DFT results

* Si dangling bond back-bonded to two Si and one O near the HfO2/Si(001) interface, 0.6 Å into the Si from interface 2, the lower (001) face of Si against HfO2, total charge 0, reaction: among the atoms of Si-F + H2O, a step that breaks Si-F, Hf-O, O-Hf, Hf-O and O-H and forms Si-O, O-Hf, O-H, Hf-F and Hf-O: RPBE + transition-state theory with a kT/h prefactor (remark: one path at one site in one model; a more direct path may be much lower; an end point may not be fully relaxed; the products have a lower arrangement; not checked against measurements) base-10 logarithm of the reverse rate constant (s⁻¹) including zero-point energy at 125 °C 8.0, base-10 logarithm of the reverse rate constant (s⁻¹) including zero-point energy at 400 °C 10.3
* bare (110)-oriented tantalum surface, C atom (in C8H13Pt; bonded to H, 2 C and Pt, and to Ta of the surface) of reacted Pt(MeCp)Me3 (split into C8H13Pt (on Ta) and CH3 (on Ta)), coverage 0.81 per nm²: PBEsol ΔSCF on r²SCAN+rVV10 geometries (remark: its lab check passed, but had no case like this; other products may be lower) C 1s BE (vs. E_F, one-point calibration to experiment) 284.47 eV